DFT results

| formula | symmetry | case | method | remark | result |
|---|---|---|---|---|---|
| L12 Fe3Ni | - | - | EAM (force field) | - | mean atomic volume 10.6 Å^3/atom |
| GaAlPAs | Pmm2, #25 | neutral arsenic-on-aluminum antisite (site 3 of 3), 24-atom host supercell | r²SCAN | - | average outward breathing displacement of the defect's nearest neighbours 0.133 Å; largest atomic shift in the host crystal 0.140 Å |
| SnSi2Ge3(010) | Imm2, #44 | H-passivated thin film, t = 6.0 Å | LDA | - | slab thickness between the outermost non-H nuclei 4.182 Å; shortest distance between non-H atoms 2.356 Å |
| Cu7Ni | Fm-3m | - | SCAN | - | electronic density of states near the Fermi level (within about 0.4 eV) 0.345 states/eV per atom |
| HfSnO4 | Cmmm | N substituting for O (next to 2 Hf and 1 Sn), 1 in 16 | PBE | - | lattice parameter a 6.869 Å; lattice constant b 6.894 Å; unit-cell edge length c 3.238 Å; average distance from the dopant site to its 3 nearest neighbors 2.146 Å; relative variation of the volume per atom 0.763 % |
| Na2Au3(100) | Immm, #71 | film thickness 9.5 Å | PBE | - | surface energy γ 0.53 J/m² |
| CoNiSi2 | P21 | - | AM05 | doubtful: it includes the strain energy of another functional's geometry | E_form -0.68 eV atom⁻¹ |
| K6BiSbS8 | Cm, #8 | - | PBE+D3 | doubtful | E_form -0.94 eV atom⁻¹ |
| TiWCP | R3m, #160 | - | PBEsol | - | lattice parameter a 3.133 Å; unit-cell edge length c 17.57 Å; mass density 9.160 g cm⁻³; mean nearest-neighbor separation 2.214 Å; minimum atomic pair distance r_min 2.096 Å |
| NbW2V3C3 | R3 | - | TPSS | - | electronic density of states near the Fermi level (within about 0.4 eV) 0.479 states/eV per atom; excess enthalpy over a mechanical mixture of P3m1 NbVC and P3m1 WVC -8.020 meV per atom |
| Li2CdPd | Fm-3m, #225 | neutral vacant lithium site, 32-atom cell, chemical potentials of the pure elements | PW91 | doubtful: it includes the strain energy of another functional's geometry | formation energy 0.92 eV |
| InGa2AlAs4 | R3m, #160 | antimony on the arsenic site (next to 4 Ga), 1 of 16 replaced | PBE | - | substitutional energy 0.49 eV |
| WMoTe4 | Cm, #8 | freestanding sheet, 4L | HSE06@PBE | - | calculated band gap 1.34 eV |
| ThPd | Pnma, #62 | gold on the palladium site, 1 of 16 replaced | PET-OMat-S (machine-learned potential) | - | substitutional energy 0.23 eV |
| SnSiO4 | Pc, #7 | - | PBEsol | - | isotropic shear modulus μ (Hill approximation) 14.00 GPa; VRH Young's modulus 31.08 GPa; Poisson's ratio νH in the Hill approximation 0.110; longitudinal acoustic velocity (polycrystalline average) 3.077 km s⁻¹; aggregate shear-wave velocity VS 2.037 km s⁻¹ |
| TiTaCN(11-20) | R3m, #160 | film thickness 6.1 Å | PET-OMAD-S (machine-learned potential) | - | surface energy γ 3.31 J/m² |